Simulation summary

1. the (31-44) twin boundary in hcp Hf: DFT (PBEsol) (remark: not checked against measurements; may depend on the cell's size) work of separation (W_sep) 3.25 J/m^2
2. a-Ga-Zn-O (cation ratio Ga:Zn = 2:1), O atom (neighbours Ga at 1.86 Å (which has 4 O), Ga at 1.89 Å (4 O), Ga at 2.20 Å (4 O); 1.62 Å from the defect) at an O vacancy (charge +1; the missing O was bonded to 3 Ga; nearest metals Ga at 1.6 Å, Ga at 1.9 Å, Ga at 2.1 Å, Zn at 3.2 Å and Ga at 3.2 Å): LAK on r2SCAN geometries (remark: not checked against measurements; a learned potential made the glass; this form is never the stable one in HSE06) ¹⁷O Fermi contact term -117 MHz, ¹⁷O hyperfine coupling A_xx (smallest-magnitude principal value) -102 MHz, principal ¹⁷O hyperfine coupling constant of intermediate magnitude -102 MHz, principal value of A(¹⁷O) with the largest magnitude -146 MHz
3. m-ZrO2 (P21/c), +3% biaxial strain relative to the polar phase's (001) plane, lowest-energy orientation for this phase: DFT (LDA) (remark: not checked against measurements) ε_r^S (static, mean) 19.7, low-frequency clamped dielectric constant normal to the film, long and twofold axes in-plane 22.0, direction-averaged optical permittivity 5.27, smallest principal value of ε_r^S (static) 16.7, middle principal static relative permittivity at fixed strain 20.5, largest principal low-frequency dielectric constant, clamped (fixed strain) 22.0
4. MoO3* → MoO2* + O* on Mo(111): harmonic transition-state theory on rev-vdW-DF2 (remark: this method missed its lab check on barriers) log10 of the forward rate coefficient in s⁻¹ at 200 °C 5.8, log10 of the forward rate coefficient in s⁻¹ at 300 °C 7.0, log10 of the forward rate coefficient in s⁻¹ at 400 °C 7.9, log₁₀(k_−1/s⁻¹), reverse step, per site with θ = 1 for each reacting adsorbate, T = 300 °C 8.9, log10 γ at 300 °C, γ = reaction probability per gas-surface collision 0.0
5. the gas-phase reaction MoO2Br2 + HOSiH2OSiH2OH → MoO2(OSiH2OSiH2OH)Br + HBr, path: proton relay through the neighboring OH; second reactant: a molecular model of a pair of neighbouring silanols; surface modeled: silica: ωB97M-V on a saddle from the learned potential OrbMol-v2 (remark: not checked against measurements; DFT didn't confirm this saddle; the direct proton transfer may be lower) relative electronic energy ΔE of the singlet TS (separated reactants as zero) 26.1 kJ mol⁻¹
6. individual platinum atom adsorbed on TiN(111) with a full oxygen adlayer continuing the nitrogen sublattice: rev-vdW-DF2 (remark: the same calculation in r2SCAN+rVV10 missed its lab check on barriers; the adatom is metastable, as it's lower once it enters or rearranges the surface; an idealized termination) hopping diffusion barrier E_hop along the lowest-barrier direction 0.271 eV
7. Si–Si bond scission in Si(SiH3)2(OH)-SiH3 (Si cluster model) by aqueous F⁻ in the presence of NH4⁺, 3 extra explicit H2O, [preassociated etchant] = 1 M, associative mechanism: PBE0-D3(BJ)/SMD//B3LYP-D4 (remark: this method missed its lab check; the change with temperature is unreliable) per-bond log10 TST rate (rate in s⁻¹) for 1 M preassociated etchant at T = 80 °C 1.1
8. an isolated pair of neutral O atoms, lowest electronic state found, spin-unrestricted: scalar-relativistic r2SCAN ⟨S²⟩ at 0.07 Å 2.01, ⟨S²⟩ at 0.1 Å 2.02, ⟨S²⟩ at 0.125 Å 2.02, ⟨S²⟩ at 0.15 Å 2.03, ⟨S²⟩ at 0.2 Å 2.07, ⟨S²⟩ at 0.25 Å 2.54